Calculated properties

r2SCAN gives InZrHf$_2$N (P4/mmm) a Hf 5d orbital occupancy per atom of 2.8, a centroid of the occupied Hf 5d PDOS (E$_F$ = 0) of -2.64 eV, a Zr 4d orbital occupancy per atom of 3.0, a centroid of the occupied Zr 4d PDOS (E$_F$ = 0) of -2.14 eV, an In 5s orbital occupancy per atom of 1.1 and a centroid of the occupied In 5s PDOS (E$_F$ = 0) of -6.82 eV.